Calculated properties

crystal  space group  system  method  remark  result
fluorinated wurtzite ZnO(10-10), with 11.9 F per nm²  -  surface O atom (bonded to 2 Zn, and to B of the adsorbate; 1.5 Å below the adsorbate-free surface's top heavy atom) beside reacted BCl3 (split into BCl2 (on O) and Cl (on Zn)), coverage 0.75 per nm²  PBEsol ΔSCF on r2SCAN+rVV10 geometries  its lab check passed, but had no case like this; the surface is metastable, as it has a lower form; other products may be lower  O 1s binding energy (referenced to the vacuum level of the adsorbate-free surface, calibrated to one measured line) 538.68 eV; O 1s CLS relative to the substrate component 1.49 eV
orthorhombic hafnium oxide  Pca2_1  Al–vacancy defect pair (Al_Hf–v_O), charge +2, spin 1/2, on the O site with 4 Hf at a mean 2.18 Å, about C1 symmetry, nucleus: Hf with 7 O at 2.05 to 2.28 Å, 3.7 Å from the atom with the most spin  DD-PBE0 on HSE06 geometries  the electron may be partly the host's own; the isotropic part lacks core polarization  A_iso(¹⁷⁷Hf) -6.54 MHz; axial part (A∥ − A_iso)/2 of the ¹⁷⁷Hf hyperfine tensor 0.25 MHz
α-alumina  -  Cl–Zr defect pair (Cl_O–Zr_Al), in its lowest form at each charge  DD-r2SCAN  the pair may not be bound; not checked against measurements  ε(+/2+) − Ev 6.52 eV; pressure coefficient of the (+2/+1) transition level relative to the valence band maximum 8 meV/GPa; pressure coefficient of EC − ε(+2/+1) 42 meV/GPa
amorphous oxide of In and Ga in the atomic ratio 2:1  -  Ga atom (with a share of the trapped electrons; neighbours O at 1.90, 1.92 and 1.92 Å; nearest metal Ga at 2.60 Å; 2.77 Å from the defect) at an O vacancy holding one H (charge -1; as H on metal; the missing O was bonded to 1 In and 2 Ga; nearest metals Ga at 1.8 Å, Ga at 2.0 Å, In at 2.4 Å, Ga at 2.8 Å and In at 3.1 Å)  HSE06 on r2SCAN geometries  such values missed their lab check; a learned potential made the glass; it may ionize in a larger cell; metals trap two of the electrons, and in HSE06 such forms are almost never as stable as charge +1; the sign means little, as η is near 1  quadrupole interaction constant C_Q of the ⁷¹Ga nucleus -16.8 MHz; EFG tensor asymmetry 0.98